## pristine Cu(111), reaction [C4H9S]* + TiBr4 → Br* + [C4H9S]TiBr3 at a full inhibitor layer of butanethiol (bound by BuSH → C4H9S* + ½ H2; 6.1 per nm²), less one molecule per cell,, surface cell area 1.48 nm²
r2SCAN+rVV10 results
remark: not checked against measurements
reaction energy from the separated reactants to the separated products: 0.98 eV

## bare W(110), reaction MoCp2H2 → C10H11Mo* + H* (by C-H scission; MoCp2H2 = bis(cyclopentadienyl)dihydridomolybdenum) at a full inhibitor layer of acetylacetone (enol) (bound by Hacac → C5H7O2* + ½ H2; 2.7 per nm²), 1.48 nm² cell, gas at 10 Pa
transition-state theory on rev-vdW-DF2//r2SCAN+rVV10 results
remark: not checked against measurements; the inhibitors move aside, over an unknown barrier; with estimated vibrations
decadic logarithm of the rate coefficient in s⁻¹ for reaction out of the adsorbed state at 250 °C: -11.4
log10(k_rev/s⁻¹) at 250 °C: 7.5
log10 of the reaction probability per surface collision at 250 °C: -24.9

## a-HfO2 (6.7 OH/nm²), reaction O-H* + HfCpCl3 → O-Hf(C5H5)Cl2* + HCl (HfCpCl3 = trichloro(cyclopentadienyl)hafnium) at a full inhibitor layer of butanethiol (bound by BuSH + OH* → C4H9S* + H2O; 3.3 per nm²), surface cell area 1.19 nm², p = 10 Pa
transition-state theory on rev-vdW-DF2//r2SCAN+rVV10 results
remark: not checked against measurements; from a constrained structure, not a true saddle; one patch of a glass that a learned potential made; with estimated vibrations
Arrhenius activation energy for reaction from the adsorbed state (250 °C): 1.05 eV
decadic logarithm of the rate coefficient in s⁻¹ for reaction out of the adsorbed state at 250 °C: 2.1
log10 of the reaction probability per surface collision at 250 °C: -5.6

## pristine Ru(10-10), reaction Ru(EtCp)2 → Ru(EtCp)* + EtCp* (Ru(EtCp)2 = bis(ethylcyclopentadienyl)ruthenium), surface cell area 0.92 nm²
r2SCAN+rVV10 results
remark: this method missed its lab check on barriers; a higher saddle may lie on the way; crowded by its periodic images; r2SCAN+rVV10's magnetism here may be an artefact; the saddle may be that of another motion
ΔE_TS (vs. separated reactants): -3.08 eV

## bare TiN(100), reaction [C6H6N]* + Cu(dmap)2 → dmap* + [C6H6N]Cu(dmap) (Cu(dmap)2 = bis(1-dimethylamino-2-propoxo)copper) at a full inhibitor layer of aniline (bound by aniline → C6H6N* + ½ H2; 4.5 per nm²), 1.78 nm² cell
r2SCAN+rVV10 results
remark: not checked against measurements; from a constrained structure, not a true saddle; its electronic state is in doubt
ΔE_TS (vs. separated reactants): 4.53 eV
E_a from the adsorbed state: 5.29 eV

## (101) surface of α-cristobalite SiO2 with 4.9 single Si-OH groups per nm², reaction O-H* + MoCl5 → O-MoCl4* + HCl at a full inhibitor layer of (dimethylamino)trimethylsilane (bound by SiMe3(NMe2) + H* → SiC3H9* + C2H7N; 2.5 per nm²), less one molecule per cell,, surface cell area 1.63 nm²
r2SCAN+rVV10 results
remark: not checked against measurements
reaction energy from the separated reactants to the adsorbed products: -0.54 eV
reaction energy from the separated reactants to the separated products: -0.47 eV

## wurtzite CoO(0001) with 5.7 bridging OH per nm² (a model of cobalt's native oxide), reaction O-H* + Ru(tmm)(CO)3 → O-Ru(CO)3(tmm·H)* (Ru(tmm)(CO)3 = tricarbonyl(trimethylenemethane)ruthenium) at a full inhibitor layer of aniline (bound by aniline + OH* → C6H6N* + H2O; 3.6 per nm²), less one molecule per cell,, 1.40 nm² cell, gas at 10 Pa
transition-state theory on r2SCAN+rVV10 results
remark: not checked against measurements; a higher saddle may lie on the way; an unconfirmed saddle; other bonds change too; the product can fall back, so it assumes a further step that takes 1 s; with estimated vibrations
base-10 logarithm of the per-site net rate in s⁻¹ at 150 °C, assuming no competing reactions: -12.8
base-10 logarithm of the per-site net rate in s⁻¹ at 250 °C, assuming no competing reactions: -13.0
base-10 logarithm of the per-site net rate in s⁻¹ at 350 °C, assuming no competing reactions: -13.1